First-principles data

According to transition-state theory on PBEsol, a lone Ta atom adsorbed on Au(111) with both in-plane lattice constants expanded by 3% (remark: not checked against measurements; the adatom is metastable, as it's lower once it enters or rearranges the surface; the prefactor is assumed, and may be tenfold off; only a scale, as the barrier is under 3 kT) has a rate per path of exchange with a surface atom (100 °C) of 4.7e+11 s⁻¹, a rate per path of exchange with a surface atom (250 °C) of 1.5e+12 s⁻¹ and a rate per path of exchange with a surface atom (400 °C) of 3e+12 s⁻¹.
According to transition-state theory on RPBE with r2SCAN+rVV10's prefactor, a single copper adatom on Al(111) whose surface layer is a quarter Ge (remark: not checked against measurements; the adatom is metastable, as it's lower once it enters or rearranges the surface; the added element's arrangement is assumed; only a scale, as the barrier is under 3 kT) has a rate per path of exchange with a surface atom (250 °C) of 1.5e+11 s⁻¹ and a rate per path of exchange with a surface atom (400 °C) of 2.8e+11 s⁻¹.